First-principles data

Task: estimate the r2SCAN+rVV10//rev-vdW-DF2 result for HfCl3 in P63/mcm (remark: has imaginary modes; open d shells are described poorly without a U; only collinear orders in a small cell were searched).
Answer: M_tot per f.u. 0.17 Bohr magnetons and max. atomic moment 0.13 Bohr magnetons

Task: estimate the r2SCAN+rVV10 result for the band of the bend of OH bonded to Si (mixed with the motion of the slab's own bonds; the higher in wavenumber of 2 such; 3 modes per cell) at the reacting site before the step Mo(CO)6 → Mo(CO)5* + CO on hydroxylated α-cristobalite SiO2(101) (single silanols, 4.9 OH/nm²) (lateral cell size 1.6 nm²) (remark: such values missed their lab check in r2SCAN+rVV10).
Answer: intensity-weighted mean harmonic frequency 967 cm-1